First-principles data

Calculations on Mg8RhAg2 (No. 71) with r2SCAN meta-GGA yield a wavelength (dip in reflectance) of 640 nm and a reflectance (dip in reflectance) of 57 %.